Simulation summary

HSE06 gives a Mn substitutional on La (MnLa) in A-type lanthanum sesquioxide (charge -1, spin 5/2, about C3v symmetry, nucleus: La with 7 O at 2.35 to 2.81 Å, 5.52 Å from the atom with the most spin) (remark: hardly checked against measurements for such a metal; the isotropic part lacks core polarization) an eigenvalue of the ¹³⁹La hyperfine interaction tensor with the smallest absolute value of 0.38 MHz, an intermediate-magnitude principal value of the HFC tensor A(¹³⁹La) of 0.38 MHz and a principal ¹³⁹La hyperfine coupling of largest magnitude of 0.91 MHz.